Task: estimate the r²SCAN result for an In atom (neighbours O at 2.05, 2.09, 2.10, 2.20 and 2.23 Å; nearest metal Ga at 3.07 Å; 3.52 Å from the defect) at interstitial H (charge 0; as H on metal; nearest metals Zn at 1.7 Å, Zn at 1.7 Å, Ga at 3.0 Å, Zn at 3.3 Å and In at 3.4 Å) in amorphous InGaZnO4 of low density (5.53 g/cm³) (remark: a learned potential made the glass; the structure isn't a minimum in HSE06; this method's Ga and In couplings were 30 to 70% too small in two measured radicals; the isotropic part lacks core polarization; this form is never the stable one in HSE06).
Answer: isotropic ¹¹⁵In hyperfine coupling -25.3 MHz, principal ¹¹⁵In hyperfine value (smallest in size) -24.8 MHz, principal ¹¹⁵In hyperfine value (middle in size) -25.1 MHz and principal ¹¹⁵In hyperfine value (largest in size) -25.9 MHz